Calculated properties

r²SCANh predicts that InAl2NAs2 (#156) (-0.5% biaxial strain parallel to (0001)) (remark: doubtful: the k-mesh, or the interpolation on it, may be too coarse) has a computed smallest direct gap of 0.217 eV.

PET-OMat-S+D3(BJ) (machine-learned potential) predicts that Y2In2Se5S (#8) (-3% [001] uniaxial strain) has a lowest zone-center optical phonon frequency (negative if imaginary) of 24.80 cm^-1.

PET-OMAD-S (machine-learned potential) gives Sc2Te2Se (#9) an average volume per atom of 27 A^3/atom.

hybrid DFT (HSE06) predicts that SnGe3C2 (#156) (at 7.5 GPa) has an average volume per atom of 16 A^3/atom.

AM05 gives Ni6BSn2 (#225) a near-Fermi-level density of states (DOS, window half-width ≈ 0.2 eV) of 0.651 states/eV per atom.

DFT-PBEsol predicts that BaScTe3 (#12) has an E_form of -1.2 eV/atom.

mBEEF predicts that SrSbNO2 (#46) has an average volume per atom of 13 A^3/atom.

DFT-PBEsol gives Ti2NbSn (Ama2) an average volume per atom of 18 A^3/atom.

DFT-PBEsol predicts that Cd2ICl5 (#5) has a relative permittivity εr (electronic contribution, averaged over directions) of 3.012 and an orientationally averaged refractive index in the long-wavelength limit of 1.735.

DFT-PBEsol predicts that Rb2SiF2Cl4 (#12) has a static dielectric constant of 6.

When In2O3 (Ia-3) is measured, the optical gap is 3.75 eV (direct, undoped). sX-LDA gives In2O3 (#60) (-0.75% [010] uniaxial strain) a computed smallest direct gap of 2.318 eV.

DFT-PBEsol gives Sc2PC (#166) (keeping the Sc2PO lattice) a room-temperature resistivity of 13 μΩ·cm.